Within PBE, RbMnFeF₆ in No. 74 is found to have a density of 3.47 g/cm³, an energy above competing phases of -29 meV/atom, a cohesive energy of 4.28 eV/atom and a states at Fermi level of 0.43 per eV per atom. Ca₄MnS₅ in No. 129 was studied in r²SCAN, where its density equals 2.71 g/cm³ and its cohesive energy equals 4.77 eV/atom. Within r²SCAN, HgRh₂O₄ in No. 227 is found to have a density of 8.97 g/cm³, an energy above competing phases of 35 meV/atom and a cohesive energy of 4.03 eV/atom. Within r²SCAN, LuCuSi in No. 187 is found to have a density of 8.45 g/cm³, an energy above competing phases of 18 meV/atom, a cohesive energy of 4.97 eV/atom and a states at Fermi level of 0.36 per eV per atom. Within r2SCAN+U+rVV10, MnTiBr₅ in No. 12 is found to have a density of 4.22 g/cm³ and an energy above competing phases of 38 meV/atom. NaGeIO₆ in No. 149 was studied in r²SCAN, where its density equals 4.72 g/cm³, its energy above competing phases equals 11 meV/atom and its cohesive energy equals 3.71 eV/atom. KCrN₂H₂ in No. 166 was studied in r²SCAN, where its density equals 3.38 g/cm³, its energy above competing phases equals 330 meV/atom and its cohesive energy equals 3.34 eV/atom. Within r²SCAN, TaNi₂ in No. 139 is found to have a density of 12.80 g/cm³, an energy above competing phases of 4 meV/atom, a cohesive energy of 6.07 eV/atom and a states at Fermi level of 0.39 per eV per atom.